Simulation summary

formula  space group  case  theory  remark  result
rutile SnO2  P42/mnm  Al atom occupying a Sn lattice site paired with a Sb atom occupying a Sn lattice site, charge +1, spin 1/2, about C1 symmetry, nucleus: Sb with 6 O at 1.99 to 2.02 Å, part of the defect, 4.14 Å from the atom with the most spin  r2SCAN on HSE06 geometries  the isotropic part lacks core polarization; in a test radical the isotropic part was over 25% off the all-electron value  ¹²¹Sb isotropic hyperfine parameter a -10.1 MHz; b(¹²¹Sb) (hyperfine convention A∥ = a + 2b) 0.27 MHz
α-cristobalite SiO2(101) with 4.9 single silanols per nm²  -  band of the O-H stretch of weakly hydrogen-bonded OH bonded to Si (the lower in wavenumber of 2 such; one mode per cell) at the reacting site before the step O-H* + Ir(EtCp)(cod) → O-Ir(cod)* + EtCpH (cod = 1,5-cyclooctadiene), 1.6 nm² cell  DFT-PBEsol  not checked against measurements  absolute IR intensity A per cell (E-field perpendicular to the surface) 15 km/mol
Ti substituting for Co at the coincidence interface of Si-terminated CoSi2(111) with Si-terminated 3C-SiC(111)  -  substituting on the most open Co site, one solute atom per 1.10 nm², matched at 9:13 surface cells, rotated by 13.9°, SiC strained by 1.5% and 1.5%  DFT-r2SCAN  not checked against measurements; an idealized interface, with no sites tried inside the SiC; may depend strongly on the coverage  segregation energy from its most stable form, off the lattice sites beside an empty Co site, in bulk CoSi2 (negative if bound) 0.21 eV
reaction Cu(hfac)(cod)* → Cu(hfac)* + cod* on Al-terminated θ-CuAl2(001) precovered with 3.8 C2H5 per nm²  -  1.83 nm² cell, cod: 1,5-cyclooctadiene, hfac: hexafluoroacetylacetonate  harmonic transition-state theory on RPBE//rev-vdW-DF2  the layer rearranges into a higher form than its reference, and a lower one may exist; an adsorbed state may be short-lived; it may split as it lands; the surface itself rearranges; may be too fast, as any rise to the separated fragments isn't counted; further bonds break past the saddle; the reactant is unbound in this method, so this means little  log10 k_fwd (s⁻¹) at 200 °C 9.6; log10 k_fwd (s⁻¹) at 300 °C 10.4; log10 k_fwd (s⁻¹) at 400 °C 10.9
amorphous indium gallium zinc oxide with an atomic ratio of In:Ga:Zn = 5:1:6  -  O atom (bonded to 4 Zn; 3.23 Å from the defect) at an O vacancy (charge +2; the missing O was bonded to 2 In and 2 Zn; nearest metals Zn at 2.1 Å, In at 2.2 Å, In at 2.6 Å, Zn at 2.8 Å and Zn at 3.1 Å)  DFT-r2SCAN  not checked against measurements; a learned potential made the glass; without the cell's charged background, about 0.2 eV higher per unit of positive charge; with the core hole its sign may differ  initial-state O 1s core-level binding energy shift relative to the O average in the defect-free film 0.18 eV; initial-state chemical shift of the O 1s XPS binding energy from the same atom's defect-free value 0.23 eV
reaction Zr(CH3)* → Zr(CH2)* + H* on Al-terminated D023-ZrAl3(110)  -  -  optB88-vdW//rev-vdW-DF2  the same calculation in rev-vdW-DF2 missed its lab check; the barrier may be too low, as DFT didn't follow the whole path  intrinsic activation energy of the surface step, from the adsorbed reactant 0.92 eV
Sr- and W-codoped o-HfO2 (Pca2₁), Sr at 3.12% and W at 3.12% of the cation sublattice  -  stress-free, one Hf30SrWO64 SQS, monodomain, 1 = long axis, 3 = polarization direction with fluorite as the nonpolar reference  r2SCAN+rVV10  -  clamped-ion piezoelectric constant e33 0.62 C/m2; internal-strain term of e33 -2.13 C/m2; clamped-ion C33 449 GPa
NH2/NH-terminated β-Si3N4(0001) (6.0 NH2 nm⁻², 6.0 NH nm⁻²)  -  band of the skeletal bend at C bonded to three C and Hf (mixed with the skeletal bend at CH bonded to two C and Hf; the higher in wavenumber of 2 such; 3 modes per cell) at the reacting site after the step N-H* + Hf(MeCp)2Me(OMe) → N-Hf(MeCp)2(OMe)* + CH4, simulation cell of 1.5 nm²  DFT-PBEsol  such values missed their lab check in r2SCAN+rVV10; the product may have lower forms  intensity-weighted ⟨ν̃_harm⟩ 620 cm⁻¹